First-principles data

According to r2SCAN, the (211) V-phase Sc₂AlSi₂ surface has a surface formation energy of 1.38 J m⁻². According to r2SCAN, Ca2Pd7Al (P4/mmm) has a bulk elastic modulus of 116 GPa. At the r2SCAN level, Pa₃Ge (P4₂/n) shows an E_f of -0.21 eV/atom. According to r2SCAN, Li₂ScSiN₃ (C2/m) has a magnetization M of 0.00 μB/atom. At the r2SCAN+rVV10 level, CdZn₃S₄ (Pmn2₁) shows an E_f of -0.92 eV/atom. At the r2SCAN level, GaNb4Se8 (R3m) shows an E_f of -0.98 eV/atom. At the r2SCAN level, the (221) surface of Ir3Cu3Ga8 (Pm-3m) (remark: perhaps lowered by a distortion) shows a surface formation energy of 0.84 J m⁻². According to r2SCAN+rVV10, a neutral Cu vacancy in sulvanite-type Cu3VTe4 (P-43m) (Cu-rich) has a ΔEf of 0.81 eV.